Simulation summary

Te-substituted Pca2₁ ZrO<sub>2</sub>, 3.12% of cation sites, stress-free boundary conditions, one quasirandom Zr<sub>31</sub>TeO<sub>64</sub> simulation cell, whole-cell polarization switching that swaps polar and spacer layers by GGA-PBEsol (remark: not checked against measurements; another path to the same state is lower) → transition-state energy for polarization switching, relative to the initial polar state 109.3 meV per formula unit
amorphous InGaZnO4 with 6.9 OH per nm², reaction O-H* + O-SiH2(NEt2)* → (O)2SiH2* + HNEt2 (later ligand exchange; following O-H* + SiH2(NEt2)2 → O-SiH2(NEt2)* + HNEt2; the grafted Si is bonded to one O of the surface), 1.16 nm² cell by HSE06-D3(BJ)//r²SCAN+rVV10 (remark: not checked against measurements; one patch of a glass that a learned potential made) → reaction energy to separated products at the most favourable site found 0.24 eV
a-Al<sub>2</sub>O<sub>3</sub> with a surface OH coverage of 7.2 per nm², reaction [C4H10O3P]* + Mo(CO)6 → [C4H10O3P]Mo(CO)5* + CO at a full inhibitor layer of butylphosphonic acid (bound by BuPO3H2 + OH* → PC4H10O3* + H2O; 5.4 per nm²), less one molecule per cell,, supercell area of 1.11 nm² by r²SCAN+rVV10 (remark: not checked against measurements; one patch of a glass that a learned potential made; the reference layer relaxed to a lower form; the slab has a lower form) → reaction energy from the separated reactants to the adsorbed products 1.20 eV, reaction energy to the fully separated products, referenced to the separated reactants 1.20 eV
the aqueous conversion of [NbO(HPO4)(OH)2(H2O)]⁻ (octahedral, singlet, ligand bound by 2 phosphoryl O, protonated at phosphoryl O) to [NbO(H2PO4)(OH)3(H2O)]⁻ (octahedral, singlet, ligand bound by 1 phosphoryl O, protonated at phosphoryl O ×2), balanced by liquid water; ligand, in any protonation state: phosphate by ωB97M-V/SMD//B3LYP-D4 with 12 explicit outer waters and a learned potential's vibrations (remark: not checked against measurements; unsure by about 10 kJ/mol) → standard Gibbs energy change (ΔG°, 25 °C) 1.0 kJ mol⁻¹
HCOOH adsorbate on Si–CH<sub>3</sub>-functionalized α-cristobalite SiO<sub>2</sub>(101) (Si–CH<sub>3</sub>: 4.9 nm⁻²), molecular adsorption, coverage 0.61 nm⁻² by r²SCAN+rVV10 (remark: not checked against measurements) → binding energy to the surface (negative if bound) -0.48 eV
HfO<sub>2</sub> on SiO<sub>2</sub>/Si(110), Hf atom (bonded to 6 O at 2.01 to 2.20 Å; 5.0 Å into the amorphous HfO2 from the SiO2/HfO2 interface nearest the channel's upper face) in a stack by PBEsol ΔSCF on HSE06 geometries (remark: atoms' shifts narrowly missed their lab check; one small model of the interface; a final state kept from drawing electrons into an empty level; the frozen core made Hf's shifts 21% too large in test molecules) → hafnium 4f binding energy minus its average over the interior of the amorphous HfO<sub>2</sub> layer 0.14 eV, initial-state contribution to the Hf 4f core-level shift relative to the mean line inside the amorphous HfO<sub>2</sub> 0.19 eV, screening contribution to the Hf 4f binding energy shift relative to the average in the amorphous HfO<sub>2</sub> interior -0.05 eV
amorphous indium gallium zinc oxide with an atomic ratio of In:Ga:Zn = 10:1:1, O atom (bonded to 3 In and 1 Zn; 2.78 Å from the defect) at an O vacancy (charge +2; the missing O was bonded to 3 In and 1 Zn; nearest metals Zn at 2.1 Å, In at 2.2 Å, In at 2.3 Å, In at 2.3 Å and Ga at 3.4 Å) by HSE06 on r²SCAN geometries (remark: such values missed their lab check; a learned potential made the glass) → oxygen-17 quadrupolar coupling C_Q 3.46 MHz
Zr–N bond cleavage in Zr(OH)<sub>3</sub>-NH<sub>2</sub> (a cluster model of the oxidized zirconium nitride surface) by F⁻ in aqueous solution, pathway with the entering group first bound to the metal, at 1 M etchant with 3 more explicit waters by r²SCAN-D4/SMD//B3LYP-D4 (remark: this method missed its lab check; the change with temperature is unreliable; the metal has fewer neighbors than in many solids, so may react far more easily than its film; the metal may hold too few waters; ωB97M-V's barriers on metals are below measured ones) → log10 of the Eyring rate constant per bond (s⁻¹) at 80 °C and 1 M etchant 7.6
alpha-MoSi<sub>2</sub> by r²SCAN+SOC + Boltzmann transport (remark: the same calculation in r2SCAN missed its lab check) → electrical resistivity due to phonon scattering at 373 K, current along a 24.9 μΩ-cm, ρ<sub>c</sub>(373 K), phonon-limited 16.4 μΩ-cm, direction-averaged phonon-limited resistivity at 373 K 21.3 μΩ-cm
Mo (110), bare, Mo(CO)6 adsorbed on a full inhibitor layer of HCOOH (bound by HCOOH → CHO2* + ½ H2; 7.2 per nm²), less one molecule per cell,, supercell area of 1.54 nm² by r²SCAN+rVV10 (remark: not checked against measurements) → adsorption energy for molecular (undissociated) adsorption, negative if favourable -0.92 eV
I41/amd TiO<sub>2</sub> (anatase) as a freestanding (112) slab 8 cation layers thick, unpassivated by one-shot HSE06 on r²SCAN+rVV10 orbitals and geometries (remark: not checked against measurements) → surface energy (mean of both faces) 0.86 J/m^2
cubic BAs [F-43m, cubic], N interstitial, q = -1, defect density 1×10²⁰ cm⁻³, without phonon-carrier scattering by HSE06 (partly with r²SCAN force constants) + T-matrix and Boltzmann transport (remark: the same calculation in r2SCAN missed its lab check on dopants that give free carriers; from a small supercell, whose images affect the defect strongly; rough, as an atom is too loosely held to be harmonic; rough, as it relaxed to another structure than r2SCAN's; that move may be an artifact of one k-point; rough, as its distortion may be an artifact of one k-point) → relative lowering of the 300 K lattice thermal conductivity 87 %, additional thermal resistivity at room temperature 4.2 m K/kW
crystalline InGaZnO<sub>4</sub> (R3m) at a substitutional Nb doping level of 1.4×10²¹/cm³ (In-site fraction 11.1%), crystal with separate Ga and Zn layers, neutral dopants in a periodic supercell, undoped r2SCAN lattice parameters, C<sub>s</sub> site symmetry, without SOC by LAK on r²SCAN geometries (remark: not checked against measurements; another form is close in energy, and other methods may prefer it) → M<sub>tot</sub> per dopant 1.01 μB, local spin moment m_Nb 0.79 μB, magnetic moment μ<sub>NN</sub> on the neighbors of Nb 0.00 μB
gas-phase proton-transfer reaction Zn(C<sub>2</sub>H<sub>5</sub>)<sub>2</sub> + HCl → Zn(C<sub>2</sub>H<sub>5</sub>)Cl + C<sub>2</sub>H<sub>6</sub> by ωB97X-D3(BJ) → activation entropy at 298 K and 1 bar relative to the separated reactants on the singlet surface -138.3 J/(mol K), zero-point energy correction to the activation enthalpy from separated reactants (singlet pathway) 0.1 kJ mol⁻¹
Ge–O bond cleavage in Ge(OH)F<sub>2</sub>-OGe(OH)<sub>3</sub> (a cluster model of GeO<sub>2</sub>) by HCl in aqueous solution, extra explicit H2O: 3, etchant: 1 mol/L, preassociated, mechanism: associative by LC-ωPBE-D3(BJ)/SMD//B3LYP-D4 (remark: this method missed its lab check) → ΔG<sub>RC</sub> relative to isolated reactants (T = 25 °C) 8.9 kJ mol⁻¹, Gibbs energy of activation Δ‡G for TS1 measured from the isolated reactants (formation of the Ge-Cl bond, 25 °C) 18.4 kJ mol⁻¹, relative Gibbs energy of intermediate 1 (adduct, 25 °C, separated reactants = 0) -11.9 kJ mol⁻¹, G<sub>rel</sub> of the second TS (H transfer and Ge–O bond formation, 25 °C, zero at the isolated reactants) 15.3 kJ mol⁻¹, G<sub>rel</sub> of intermediate 2 (adduct, 25 °C, reference: reactants at infinite separation) -6.3 kJ mol⁻¹, ΔG(separated reactants → TS3) at 25 °C with 2 H transfers in TS3 9.0 kJ mol⁻¹
otherwise clean GaN(10-10) surface, reaction NH3(g) + H* → NH2* + H2(g) (exchange with a surface group; the molecule's H atom bonds to the surface group's H atom, and the rest of the molecule stays on the surface) at a surface Ga atom, surface supercell of 1.32 nm² by transition-state theory on r²SCAN+rVV10 (remark: not checked against measurements) → log10 of the reaction rate per free site in s⁻¹ from the gas at 1 Torr and 700 °C 2.6, log10 of the reaction rate per free site in s⁻¹ from the gas at 1 Torr and 900 °C 2.8, log10 of the reaction rate per free site in s⁻¹ from the gas at 1 Torr and 1100 °C 3.0, log10[k(700 °C)/s⁻¹], starting from the adsorbed state 5.0, log10[k(900 °C)/s⁻¹], starting from the adsorbed state 6.7, log10[k(1100 °C)/s⁻¹], starting from the adsorbed state 7.8
gaseous NCl3⁺, doublet, cation of: nitrogen trichloride by ωB97X-D3(BJ) → Hirshfeld atomic charge of N 0.07 e, Hirshfeld partial charge on each chlorine atom 0.31 e, Hirshfeld spin population on the N atom 0.49, per-atom Cl Hirshfeld spin population 0.17
CaCu5-type SrCu<sub>5</sub>, (0001) single crystal, in-plane transport perpendicular to [11-20], fully diffuse surface scattering (p = 0) by r²SCAN + a Boltzmann size-effect model (remark: not checked against measurements; its bulk resistivity comes from a calculation that missed its lab check) → 295 K resistivity of a 5 nm-thick film 23.4 μΩ-cm, 295 K resistivity of a 10 nm-thick film 18.8 μΩ-cm, 295 K resistivity of a 20 nm-thick film 16.1 μΩ-cm
NbO + H⁻ channel of DEA to gaseous Nb(O)H by CCSD(T)//ωB97X-D3(BJ) (remark: not checked against measurements; some of this molecule's thresholds have a large triples correction) → minimum energy thermochemically required for the reaction at 0 K 1.98 eV
bare W(110) versus methylated amorphous SiO<sub>2</sub> (a model of SiOCH), with 2.8 Si-CH<sub>3</sub> and 1.4 OH per nm², initial uptake of pentakis(dimethylamido)tantalum with no inhibitor, precursor pressure of 10 Pa by transition-state theory on rev-vdW-DF2//r²SCAN+rVV10 (no better than guessing on published processes) (remark: this method missed its lab check on sticking probabilities; first steps on ideal surfaces, not a film's selectivity; one patch of a glass that a learned potential made; the slab may have a lower form; this approach missed its lab check on selectivity; uptake on W(110) may be too high) → log10 of the uptake rate ratio of W(110) to SiOCH at 150 °C 0.0, log10 of the uptake rate ratio of W(110) to SiOCH at 250 °C 0.0, log10 of the uptake rate ratio of W(110) to SiOCH at 350 °C 0.1
[SnF<sub>3</sub>]- (solvent: water), trigonal-pyramidal geometry, singlet state by ωB97M-V/SMD//B3LYP-D4 with no outer waters → HOMO energy -9.272 eV, LUMO energy (may be a diffuse state) 1.210 eV, ΔE<sub>solv</sub> (continuum model) -257.5 kJ mol⁻¹, magnitude of the dipole moment with the center of mass as origin 7.17 D
wurtzite-type AlN with neodymium substituted on 8.33% of the cation sites, cell relaxed to zero stress, single Al<sub>44</sub>Nd<sub>4</sub>N<sub>48</sub> SQS, lowest-energy polarization inversion path found with no imposed uniformity, 48 f.u. by r²SCAN (remark: not checked against measurements) → transition-state energy for polarization switching, relative to the initial polar state 60.1 meV per formula unit
Br<sub>2</sub>-induced oxidation in water of the In–P linkage in an InCl<sub>2</sub>(H<sub>2</sub>O)–PH<sub>2</sub> cluster representing InP, reactants plus 3 explicit H2O, etchant conc. 1 M, multistep oxidative route by r²SCAN-D4/SMD//B3LYP-D4 (remark: this method missed its lab check; includes the metal's uptake of water; the metal may hold too few waters) → ΔG<sub>RC</sub> relative to isolated reactants (T = 25 °C) 11.6 kJ mol⁻¹, Gibbs energy of the intermediate relative to the separated reactants (with the bond whole and no new group other than water on the metal after the oxidant has split, 25 °C) -165.2 kJ/mol, free energy of the product complex with respect to the isolated reactants at 25 °C -235.9 kJ mol⁻¹
baddeleyite-type HfO<sub>2</sub>, vacancy–H defect pair (V<sub>O</sub>–H<sub>i</sub>), charge -2, at a 4-fold site of O, C1 symmetry, local vibrational mode: the highest of 3 by r²SCAN → ν<sub>harm</sub> 1504 1/cm, wavenumber ν̃ in the harmonic approximation for ²H on the defect's H site 1071 1/cm
β-Si3N4(0001) with 6.0 OH and 6.0 NH per nm², reaction O-H* + Ru(cymene)(chd) → O-Ru(chd)(cymene·H)* (Ru(cymene)(chd) = (1,3-cyclohexadiene)(p-cymene)ruthenium), 1.50 nm² cell, gas at 10 Pa by transition-state theory on HSE06-D3(BJ)//r²SCAN+rVV10 (remark: r2SCAN+rVV10 missed its lab check on sticking probabilities; a lower path may exist; the product can fall back, so it assumes a further step that takes 1 s; the saddle may be that of another motion; the slab has a lower form; with estimated vibrations) → log10 of the site-normalised net rate (s⁻¹) at 150 °C, parallel reactions not considered -17.7, log10 of the site-normalised net rate (s⁻¹) at 250 °C, parallel reactions not considered -17.4, log10 of the site-normalised net rate (s⁻¹) at 350 °C, parallel reactions not considered -17.3, log10 of the site-normalised net rate (s⁻¹) at 450 °C, parallel reactions not considered -17.1
amorphous gallium zinc oxide with an atomic Ga:Zn ratio of 2:1, Zn atom (bonded to 4 O and 1 H; to 5 O without the defect; 1.81 Å from the defect) at interstitial H (charge -1; as H on metal; nearest metals Zn at 1.7 Å, Zn at 1.8 Å, Zn at 1.9 Å, Ga at 3.1 Å and Ga at 3.5 Å) by LAK on r²SCAN geometries (remark: such values missed their lab check; a learned potential made the glass; usually not the lowest form at this charge; includes a lasting rearrangement of the glass) → QCC C_Q for Zn-67 -15.1 MHz
gaseous [AlH2Cl]2 by PBE0-D3(BJ) → permanent dipole moment 1.44 D, HOMO level -8.87 eV, calculated HOMO-LUMO energy gap 7.85 eV, zero-point vibrational energy (ZPVE) 86.7 kJ mol⁻¹, S°_298 357 J/(mol K), harmonic wavenumber of the most intense infrared absorption 1602 1/cm
interstitial O<sub>2</sub> molecule in amorphous In-Ga-Zn oxide (In:Ga:Zn = 1:2:1), next to a cavity, relaxed structure at charge 0: triplet O<sub>2</sub> bound to Zn through one O at 2.37 Å, second O not metal-bound, E<sub>F</sub> at CBM, vs. O<sub>2</sub>(g) by DD-PBE0 (remark: a learned potential made the glass; not checked against measurements, and a related check on crystals missed; without dispersion; one site in one model; includes a lasting rearrangement of the glass) → energy of formation for charge state 0 1.18 eV, energy of formation for charge state -1 -0.05 eV, energy of formation for charge state -2 -1.20 eV
decomposition of surface-bound CH<sub>2</sub>NH to surface-bound CH<sub>2</sub>N and hydrogen adatom on Pt(111) by RPBE//rev-vdW-DF2 (remark: not checked against measurements) → reaction energy relative to isolated adsorbed species, without coadsorbate interactions 0.26 eV
gas-phase reaction GeF2 → GeF + F by PBE0-D3(BJ) → Ge-F bond length to the leaving ligand in the reactant 1.742 Å, total Wiberg-Mayer bond index to the leaving ligand 0.76, reciprocal of the compliance constant of the bond that breaks 398 N/m, net Bader charge on the leaving group in the reactant -0.73 e, unrelaxed electronic dissociation energy 545 kJ mol⁻¹
a free-standing (110) film of 8 cation layers cut from zinc blende (F-43m) ZnO, indexed on a 4.5 × 4.5 × 4.5 Å cell, bare by r²SCAN+rVV10 (remark: not checked against measurements; the k-mesh can miss a band edge) → ionization energy averaged over both surfaces 6.12 eV, E<sub>ea</sub> averaged over the two sides 4.75 eV, calculated bandgap energy (counting any surface states) 1.38 eV
ferroelectric LiTaO<sub>3</sub>, Si on the Li site by DD-RSH-CAM → distance between Si and its nearest neighbor O in the +3 charge state 1.78 Å, magnitude of the Si displacement from its lattice site for defect charge +3 0.30 Å, distance between Si and its nearest neighbor O in the +2 charge state 1.78 Å, magnitude of the Si displacement from its lattice site for defect charge +2 0.31 Å, distance between Si and its nearest neighbor O in the +1 charge state 1.75 Å, magnitude of the Si displacement from its lattice site for defect charge +1 0.40 Å